First-principles data

glassy La₂Si₂O₇, reaction Si-O + CH3OH → Si-OCH3 + H-O of one molecule with one Si-O bond, at one 1.64 Å bond picked as typical, with the attacked Si bonded to 4 O, and the leaving O to 1 Si and 2 La at angles of 95° and 118° to the bond by r2SCAN+rVV10 (remark: a learned potential made the glass; the molecule splits at another bond first) -> calculated product-state energy gap of the cell at the Gamma point 4.78 eV
amorphous ZrO₂ on an amorphous Al₂O₃ substrate, Zr atom (bonded to 6 O at 1.94 to 2.64 Å; 2.1 Å from the defect's centre; 4.6 Å into the amorphous ZrO2 from the interface) at an O vacancy (charge +1; spin moment 1 μB; 5.7 Å into the amorphous ZrO2 from the interface) in a stack by r2SCAN ΔSCF on HSE06 geometries (remark: atoms' shifts narrowly missed their lab check; one small model of the interface; the mean of any spin-split line; includes a move of the unpaired electrons, which photoemission may not show) -> Zr 3d XPS peak shift toward higher binding energy from the average position inside the amorphous ZrO₂ before the defect is introduced -0.38 eV
IrO2 (space group P42/mnm), P trapped at a vacancy of Ir by r2SCAN meta-GGA (remark: not checked against measurements) -> common logarithm of the vacancy content per matrix atom that puts half of the P in P–vacancy complexes at 100 °C -102.0, common logarithm of the vacancy content per matrix atom that puts half of the P in P–vacancy complexes at 400 °C -56.7, common logarithm of the vacancy content per matrix atom that puts half of the P in P–vacancy complexes at 800 °C -35.7
bare (0001) β-Si₃N₄, C atom (in C2H6N; bonded to 3 H and N; 1.7 Å above the adsorbate-free surface's top heavy atom) of reacted Ti(NMe2)4 (split into C6H18N3Ti (on N and Si) and C2H6N (on Si)), coverage 0.67 per nm² by PBEsol ΔSCF on r2SCAN+rVV10 geometries (remark: not checked against measurements; the surface is metastable, as it has a lower form; other products may be lower) -> C 1s core-level shift vs. C bonded to 3 H and N in gas-phase Ti(NMe2)4, averaged over 8 such atoms -0.42 eV
amorphous phase of In-Ga-Zn-O with 3:2:1 cation stoichiometry, Ga atom (bonded to 4 O; 2.70 Å from the defect) at interstitial H (charge -1; as a hydroxyl; nearest metals Ga at 2.3 Å, Ga at 2.6 Å, Zn at 2.6 Å, Ga at 2.7 Å and In at 2.9 Å) by HSE06 on r2SCAN geometries (remark: such values missed their lab check; a learned potential made the glass; it may ionize in a larger cell; metals trap two of the electrons, and in HSE06 such forms are almost never as stable as charge +1) -> ⁷¹Ga quadrupole coupling C_Q (eQV_zz/h) 14.1 MHz
rutile SnO2 (space group P42/mnm), Cr on Sn's site, charge +1, spin 1/2, about D2h symmetry, nucleus: Sn with 6 O at 2.06 to 2.09 Å, 5.87 Å from the atom with the most spin, mean of 4 alike by PBEsol on HSE06 geometries (remark: the ground state is unsure; the isotropic part lacks core polarization) -> Fermi contact term of the ¹¹⁹Sn hyperfine interaction -31.7 MHz, axial component b of the tin-119 hyperfine tensor (A∥ = A_iso + 2b) -0.60 MHz
the reaction AlH3(N(CH3)3)* → AlH2(N(CH3)3)* + H* on Al-terminated Al3Ti(110) precovered with 17.9 Ti per nm², 1.4 nm² cell by harmonic transition-state theory on optB88-vdW//rev-vdW-DF2 (remark: the same calculation in rev-vdW-DF2 missed its lab check on clean surfaces' barriers; the surface itself rearranges; the program warned about an electronic state; may be too fast, as any rise to the separated fragments isn't counted) -> log10 of the reaction probability per gas-surface collision at 300 °C 0.0
a-SiO₂ surface at a coverage of 4.1 OH/nm², loss peak (mostly the O-H stretch of hydrogen-bonded OH bonded to Si) in the infrared difference spectrum (after less before, reacting groups only, field normal to the surface, 20 cm-1 line width) of the step O-H* + (O)2Hf(C5H5)(NMe2)* → (O)3Hf(C5H5)* + HNMe2 (earlier: HfCp(NMe2)3 binds at O-H and loses NMe2 as HNMe2, then the grafted group loses NMe2 as HNMe2 to another O-H), 1.5 nm² cell by r2SCAN+rVV10 (remark: such values missed their lab check in r2SCAN+rVV10; one small patch, and a learned potential made the glass; the product may have lower forms) -> harmonic frequency 3601 cm^-1
HfO2 (space group Pca21), F on O's site next to Si on Hf's site, charge 0, spin 1/2, on the O site with 3 Hf at a mean 2.10 Å, about C1 symmetry, nucleus: O with 1 Si at 1.70 Å and 2 Hf at 2.10 to 2.23 Å, 1.7 Å from the atom with the most spin by HSE06 hybrid DFT (remark: this charge is never the stable one; the electron may be partly the host's own) -> smallest-magnitude principal value of the ¹⁷O hyperfine tensor -34.6 MHz, ¹⁷O A-tensor eigenvalue of intermediate magnitude -34.8 MHz, principal component of A(¹⁷O) with the largest absolute value -53.4 MHz, core contribution to the ¹⁷O Fermi contact term 4.13 MHz
reaction Ir(C2H4)2(acac)* → Ir(C2H4)(acac)* + C2H4* on Ir(211) precovered with 2.2 Si per nm², 1.82 nm² cell, acac: acetylacetonate by harmonic transition-state theory on optB88-vdW//rev-vdW-DF2 (remark: the same calculation in rev-vdW-DF2 missed its lab check on clean surfaces' barriers; only an estimate, as no saddle converged; may be too fast, as any rise to the separated fragments isn't counted) -> log10 of the reaction probability per gas-surface collision at 300 °C 0.0
one O atom on free-standing graphene with a single C vacancy whose 3 rim atoms are replaced by N, at the transition state for passing through by r2SCAN+rVV10 (remark: bonds of the sheet break open) -> total magnetic moment 1 Bohr magnetons
elementary step Al(dmap)(CH₃)* → Al(CH₃)* + dmap* on Ni₂Al₃(101̄1) (Al termination), dmap: 1-dimethylamino-2-propoxide by rev-vdW-DF2 (remark: this method puts whole depositions too far uphill) -> reaction energy with each species adsorbed separately -0.21 eV
tungsten (space group Pm3̄n), Ir solute by RPBE on r2SCAN geometries (remark: the same calculation in r2SCAN missed its lab check on differences between solutes) -> Q_vac (equilibrium, from the most stable site) 6.49 eV
Nb_1 on Ag(111) by RPBE (remark: the same calculation in r2SCAN+rVV10 missed its lab check on metal adatoms) -> adatom binding energy relative to the free atom (negative = bound) -2.148 eV
HfZrO4 (space group Pc), Rh on Hf's site, net spin 1 μB at charge -4 and 0 μB at charge -5, in a metastable form at charge -4 by HSE06 hybrid DFT (remark: it has rearranged away from the named sites; one charge is never the lowest (negative U); the host also self-traps holes; such energies were too low in their lab check) -> Eem for hole capture at q = -5 (vertical, if radiative) 3.46 eV
indium zinc oxide (amorphous, 5 In per 1 Zn), Zn atom (bonded to 4 O; 2.39 Å from the defect) (the higher in coupling of 2 such) at interstitial H (charge -1; as a hydroxyl; nearest metals Zn at 2.4 Å, Zn at 2.4 Å, Zn at 2.5 Å, In at 2.5 Å and In at 3.1 Å) by HSE06 on r2SCAN geometries (remark: such values missed their lab check; a learned potential made the glass; metals trap two of the electrons, and in HSE06 such forms are almost never as stable as charge +1; includes a lasting rearrangement of the glass) -> C_Q (e²qQ/h) of ⁶⁷Zn 35.9 MHz
MgZnSe2 (space group P-4m2), In on Zn's site, an ordered alloy, with the pure elements as reservoirs by rev-vdW-DF2 with HSE06 band edges (remark: not checked against measurements) -> defect formation energy with EF halfway between the VBM and CBM 0.46 eV, equilibrium charge state for a mid-gap Fermi level 1 e
divanadium nitride (space group P3̄1m), Ta diffusion via vacancies, on V's site, paired with a vacancy of V, rich limits set by the pure elements or spontaneous vacancies, ignoring other compounds by PBEsol on r2SCAN geometries (remark: the same calculation in r2SCAN missed its lab check; diffusion in real samples may be far faster) -> Ea for diffusion, equilibrium cv, V-rich 5.67 eV, Ea for diffusion, equilibrium cv, N-rich 3.98 eV
cubic indium oxide, substitutional Co on the In site (Co_In), charge -1, spin 3/2, on the In site with 6 O at a mean 2.19 Å, about C2 symmetry, nucleus: In with 6 O at 2.15 to 2.24 Å, 3.32 Å from the atom with the most spin, mean of 2 alike by HSE06 hybrid DFT -> integrated spin magnetization in the atom's Voronoi volume -0.001 electrons, Ns↑ − Ns↓ in the atom's PAW sphere -0.001 electrons
dititanium nitride (space group P4₂/mnm), interstitial vanadium by RPBE on r2SCAN geometries (remark: not checked against measurements) -> heat of solution of V from bulk vanadium 4.65 eV
gas-phase dissociation MoCl5(py)⁺ → MoCl4(py)⁺ + Cl, py: pyridine by ωB97M-V//ωB97X-D3(BJ) (remark: not checked against measurements; far from the other functionals) -> dissociation energy at 0 K 1.13 eV
surface step SiIOCH(CH₂N(CH₃)₂)(CH₃)* → SiOCH(CH₂N(CH₃)₂)(CH₃)* + I* on the Ni/Si-terminated NiSi(010) surface (axes b < a < c) by harmonic transition-state theory on r2SCAN+rVV10//rev-vdW-DF2 (remark: the same calculation in rev-vdW-DF2 missed its lab check on barriers) -> log10 of the rate constant of the forward reaction in s⁻¹ at 200 °C 9.4, log10 of the rate constant of the forward reaction in s⁻¹ at 300 °C 10.0, log10 of the rate constant of the forward reaction in s⁻¹ at 400 °C 10.4, log10 of the reverse reaction rate per site in s⁻¹ at unit coverages and 300 °C 8.4
reaction Al(dmap)Cl* → Al(dmap)* + Cl* on Al/Cu-terminated η2-CuAl(001) (axes b < c < a), dmap: 1-dimethylamino-2-propoxide by rev-vdW-DF2 (remark: this method puts whole depositions too far uphill) -> reaction energy with each species adsorbed separately 0.14 eV
lithium fluoride (space group Fm3̄m), decohesion between adjacent (211) planes, cut between atomic planes 0.81 Å apart, with Li and F outermost on both sides by HSE06 on r2SCAN geometries (remark: not checked against measurements; the clean faces are a reconstruction, which may need heat to form) -> relaxed work of separation W_sep in the 1×1 surface cell (both surfaces combined) 1.727 J/m^2
diamond cubic silicon, defect pair of a substitutional Sn impurity and interstitial Cl (Sn_Si–Clᵢ), net spin 0 μB at charge +1 and 1 μB at charge 0 by DD-r2SCAN (remark: the pair isn't bound at some charges) -> E(0/+) - E_VBM 1.04 eV, E_CBM - E(0/+) 0.11 eV
an extra O atom in amorphous Zr41Si11N48, in one cell, at the most stable site, with nearby atoms Si 1.71, Zr 2.16, Zr 2.17 Å away, without zero-point energy by RPBE on rescaled r2SCAN geometries (remark: not checked against measurements; the glass itself settled at a site, which makes this unsure; a site's energy may be too low, if the glass itself settled; a most stable site has a host atom moved to another place, and a lower one may have been missed; a learned potential made the glass) -> energy of solution per solute atom at the most favorable site with respect to gas-phase triplet O₂ -4.87 eV
wurtzite AlN(0001) capacitor with short-circuited W(110) electrodes, 8 cation planes thick, bcc W strained to fit the film, abrupt single-domain model, polarized from bottom to top, with one N vacancy in the layer of cation plane 7 from the bottom, one per 42 Å², neutral cell, planes counted from the interface that the polarization points away from by r2SCAN+rVV10 (remark: not checked against measurements) -> Bader charge averaged over the cations in cation plane 1 2.39 e, Bader charge averaged over the cations in cation plane 2 2.40 e, Bader charge averaged over the cations in cation plane 3 2.40 e, Bader charge averaged over the cations in cation plane 4 2.40 e, Bader charge averaged over the cations in cation plane 5 2.40 e, Bader charge averaged over the cations in cation plane 6 2.24 e
reaction Co(iPr-dad)2* → Co(CH3CH(CH3)NCHCNCH(CH3)CH3)(iPr-dad)* + H* on Si-terminated CoSi2(111) precovered with 4.0 CH3 per nm², 1.49 nm² cell, iPr-dad: 1,4-diisopropyl-1,4-diazabutadiene by harmonic transition-state theory on rev-vdW-DF2 (remark: this method missed its lab check on clean surfaces' barriers; the layer rearranges into a higher form than its reference, and a lower one may exist; may be too fast, as any rise to the separated fragments isn't counted) -> log10 of the rate constant of the forward reaction in s⁻¹ at 200 °C 7.0, log10 of the rate constant of the forward reaction in s⁻¹ at 300 °C 8.0, log10 of the rate constant of the forward reaction in s⁻¹ at 400 °C 8.7
wurtzite aluminum nitride (space group P6₃mc), defect pair of substitutional C on the N site and substitutional Y on the Al site (C_N–Y_Al), charge +3, atom: Y with 4 N at 2.15 to 2.95 Å and 1 C at 2.42 Å, part of the defect by r2SCAN ΔSCF (remark: such values missed their lab check, which had only other elements; an unsure alignment) -> ΔEB(Y 3d) relative to Y_Al (q = 0) 1.99 eV, initial-state term of ΔEB(Y 3d) (reference: Y on the Al site, defect charge 0) 2.15 eV
extra Ta atom in organosilicate glass (SiCOH) with CH₂ as a quarter of its bridges, Fermi level at mid-gap by r2SCAN meta-GGA (remark: not checked against measurements; the glass is a bond-switching model; no lower charge was tried) -> most stable charge state 0.00 e
monoclinic zirconia, substitutional S on the O site (S_O), charge -1, spin 1/2, on the O site with 3 Zr at a mean 2.09 Å, about C1 symmetry, nucleus: Zr with 6 O at 2.15 to 2.29 Å and 1 S at 2.42 Å, with the most spin by PBEsol on HSE06 geometries (remark: not checked against measurements) -> quadrupolar coupling constant of ⁹¹Zr 19.6 MHz
gallium zinc oxide (amorphous, 1 Ga per 5 Zn), O atom (bonded to 1 Ga and 3 Zn; 3.15 Å from the defect) at an O vacancy with one H 2.5 Å away (charge -1; as H on metal; the missing O was bonded to 1 Ga and 3 Zn; the metals nearest to the vacant site are Ga at 1.6 Å, Zn at 1.6 Å, Zn at 1.7 Å, Zn at 2.5 Å and Ga at 3.2 Å) by LAK on r2SCAN geometries (remark: such values missed their lab check; a learned potential made the glass; metals trap two of the electrons, and in HSE06 such forms are almost never as stable as charge +1) -> ¹⁷O quadrupole coupling C_Q (eQV_zz/h) 3.49 MHz